According to a learned potential, at 300 K with vibrations, on a structure that the potential relaxed and DFT didn't, MoNi3Al4 in Im-3m has a mean atomic volume at T = 300 K from a machine-learned force field with lattice vibrations of 12.94 Å^3/atom. At the DFT (r2SCAN) level, Y2O2(CN2) in P-3m1 shows an average electron effective mass of 0.82 m₀. At the DFT (r2SCAN) level, AgSb2Se3Br in P21/m shows a mass per unit volume of 5.46 g/cm3, a formation energy ΔEcp relative to the most competing phases of 36 meV atom⁻¹ and an energy of cohesion of 2.72 eV/atom. According to DFT (r2SCAN), Ta2MoH2 in I-4m2 has a mean atomic volume of 11.4 Å^3/atom. According to r²SCAN+rVV10, KAgCrO4 in P63 has a mean atomic volume of 16.5 Å^3/atom. At the DFT (r2SCAN) level, MgPd2Al in Fm-3m shows a mean atomic volume of 14.8 Å^3/atom. According to anisotropic Eliashberg theory in PBEsol, Hf2PS in P-6m2 has a superconducting critical temperature Tc (anisotropic Migdal–Eliashberg) of 1.1 K. According to hybrid DFT (HSE06), KSeO2F in P21/m has a mean atomic volume of 19.4 Å^3/atom. According to DFT (r2SCAN), CaMg5Sb4 in I-4m2 has an electronic contribution to the dielectric constant of 9.85. At the DFT (r2SCAN) level, RbScS2 in R-3m shows a static dielectric constant ε0 of 13.1. According to DFT (r2SCAN), Heusler Ru2MnSi has a spin polarization of the current (negative for minority spin) of 0.0 %, a minimum plasma frequency over all directions of 3.88 eV, a free-carrier plasma frequency along the direction where it is highest of 3.88 eV, a resistivity scaling figure of merit ρ0 × λ of 13.4 10⁻¹⁶ Ω m², a ρλ figure of merit along the optimum axis of 13.4 10⁻¹⁶ Ω m² and a worst-axis ρλ product of 13.4 10⁻¹⁶ Ω m². At the r²SCAN+rVV10 level, CsCuF4 in I4/mcm shows a mass per unit volume of 4.06 g/cm3, a formation energy ΔEcp relative to the most competing phases of 64 meV atom⁻¹ and an energy of cohesion of 3.57 eV/atom. At the DFT (r2SCAN) level, NbZnAl2 in P4/mmm shows an electron-phonon-coupling-weighted log-average phonon energy of 21.8 meV, a r2SCAN London penetration depth λL in the clean limit of 41 nm, a coherence length ξ of the defect-free superconductor calculated with the r2SCAN functional of 1331 nm and a λep⟨(ħω)²⟩ with the r²SCAN functional of 259 meV². At the DFT (r2SCAN) level, CaCdPb in P-62m shows a total magnetic moment per atom of 0.00 μB per atom. At the DFT (r2SCAN) level, Na4Bi2Te in C2/m (wavelength: 633, thickness: 10) shows a CIE 1976 a,b chroma of 12, a fraction of incident solar radiation absorbed by a flat surface of 58 %, a daylight transmission through a film of thickness 10 nm of 56 % and a width of the photon-energy range with indefinite permittivity of 0.00 eV. At the r²SCAN+rVV10 level, Si(CN2)2 in P-4 shows a lowest optic-mode frequency ω_opt,min of 135 cm-1, a highest Γ-point phonon frequency including LO–TO splitting of 2346 cm-1 and a total bandwidth of hyperbolic dispersion of 339 cm-1.